Simulation summary

Calculations on Zn3Lu4Ga in P4/mmm (at the lattice parameters of Mg3Lu4Ga) with PBEsol yield a D(E) averaged from about 0.2 eV below to about 0.2 eV above EF of 0.715 states/eV per atom.
Calculations on Ta5Pd2 in I4/mmm (ε = +3.6% along [100], all other strain components zero) with MS1 yield a D(E) averaged from about 0.2 eV below to about 0.2 eV above EF of 0.888 states/eV per atom.
Calculations on Ag3Pd3InSb in Imm2 with PBEsol yield a D(E) averaged from about 0.2 eV below to about 0.2 eV above EF of 0.383 states/eV per atom.
Calculations on VFeNi2 in P4/mmm with LDA (VWN) (remark: doubtful) yield a D(E) averaged from about 0.2 eV below to about 0.2 eV above EF of 0.867 states/eV per atom, a ⟨vF⟩ of 1.845 10⁵ m/s, an electron spin polarization in an energy window around EF of -73.15 % and a maximum spin magnetic moment on a single atom of 1.166 μB.
With PBEsol, we obtain for HfCuF6 in R-3m (at the lattice parameters of HfAgF6) a D(E) averaged from about 0.2 eV below to about 0.2 eV above EF of 0.522 states/eV per atom, an electron spin polarization in an energy window around EF of -100 % and a maximum spin magnetic moment on a single atom of 0.781 μB.
With r2SCAN+D3(BJ), we obtain for alpha-Bi (remark: doubtful: the k-mesh, or the interpolation on it, may be too coarse) a D(E) averaged from about 0.2 eV below to about 0.2 eV above EF of 0.070 states/eV per atom.
With rMS-RPBEl, we obtain for FePt2Ni in P4/mmm (+0.75% equibiaxial strain in (001)) a D(E) averaged from about 0.2 eV below to about 0.2 eV above EF of 0.665 states/eV per atom, a ⟨vF⟩ of 4.084 10⁵ m/s, an electron spin polarization in an energy window around EF of -55.53 %, a maximum spin magnetic moment on a single atom of 3.352 μB, a ΔE vs. the undeformed cell of 1.395 meV atom⁻¹ and an average in-plane stress (tensile positive) of 2.317 GPa.
With WC, we obtain for Cs2RhI5 in P4/mmm (remark: doubtful) a D(E) averaged from about 0.2 eV below to about 0.2 eV above EF of 1.266 states/eV per atom.